DFT results

a-InGaZnO₄ (cooling rate 3 K/ps), In atom (bonded to 5 O; 2.97 Å from the defect) at interstitial H (charge +1; as a hydroxyl; nearest metals Zn at 2.4 Å, Zn at 2.5 Å, In at 2.6 Å, Ga at 2.9 Å and In at 3.0 Å) by LAK on r2SCAN geometries (remark: such values missed their lab check, which had only other elements; a learned potential made the glass; includes a lasting rearrangement of the glass) → QCC C_Q for In-115 198 MHz